First-principles data

Crystal; Symmetry; Case; Functional; Remark; Largest host-atom relaxation distance [Å]
PbSSe2Sn2; I4/mmm; neutral Se vacancy (V_Se), 30-atom supercell; r2SCAN; doubtful: the cells may differ in a second way, such as a distortion that only some of them made, so their differences needn't come from the stated change; 0.413
ordered Ga0.625Al0.375P; Pmm2; neutral P self-interstitial (P_i), 32-atom supercell; PBEsol; -; 1.113
AuAsO4; I-4; neutral O interstitial, 48-atom cell; r2SCAN; -; 0.828
Fe15Pd; Pm-3m; neutral H interstitial, 32-atom cell; r2SCAN; -; 0.064
MoRu3Ni4; Cm; neutral B interstitial, 24-atom cell; r2SCAN; -; 0.231
AgC2Cs; P4_2/mmc; neutral O in an interstitial position (O_i), 32-atom supercell; HSE06; -; 0.904
Al2Y3; P4/mbm; neutral Al vacancy (V_Al), 30-atom supercell; r2SCAN; -; 0.146
HfN4Nb2W; P-6m2; neutral N self-interstitial (N_i), 32-atom supercell; r2SCAN; -; 0.626
Ni3YZn2; Cmmm; neutral Y self-interstitial (Y_i), 36-atom supercell; r2SCAN; -; 0.899
InTe8Zr4; R-3m; neutral N in an interstitial position (N_i), 26-atom supercell; r2SCAN; -; 0.705
BaClN3; P2_1/m; neutral Ar in an interstitial position (Ar_i), 30-atom supercell; HSE06; -; 0.883
Al2Zn13; R-3m; neutral H in an interstitial position (H_i), 30-atom supercell; r2SCAN; -; 0.044
SbY3; P1; neutral H in an interstitial position (H_i), 32-atom supercell; PBEsol; -; 0.099
hcp barium; P6_3/mmc; neutral He in an interstitial position (He_i), 36-atom supercell; r2SCAN; -; 0.132
BaLaNO; R3m; neutral Li in an interstitial position (Li_i), 28-atom supercell; r2SCAN; -; 0.381
Sc8C3Se3O; R-3m; neutral N interstitial, 30-atom cell; r2SCAN; -; 0.295
Ge3Si4Sn7; P1; neutral Ge vacancy (V_Ge) (site 1 of 3), 42-atom supercell; PBEsol; -; 1.919
Mo2O4Zn; P-1; neutral Zn vacancy (V_Zn), 42-atom supercell; r2SCAN; -; 0.933
C2Ga2MnMo3; P3m1; neutral N in an interstitial position (N_i), 32-atom supercell; r2SCAN; -; 0.181
Ta2NbMoCo8; P3m1; neutral B interstitial, 36-atom cell; r2SCAN; -; 0.538
PbSnS2; P-1; neutral Pb vacancy, 32-atom cell; r2SCAN; doubtful: the cells may differ in a second way, such as a distortion that only some of them made, so their differences needn't come from the stated change; 0.445
SSe9Sn3Ta2; P1; neutral Se vacancy (V_Se) (site 5 of 9), 30-atom supercell; r²SCAN+D3(BJ); -; 0.696
Rh3SiZr2; R-3m; neutral N in an interstitial position (N_i), 24-atom supercell; r2SCAN; -; 0.230
Au5SiSb; P4/mmm; neutral Sb interstitial, 28-atom cell; r2SCAN; -; 0.314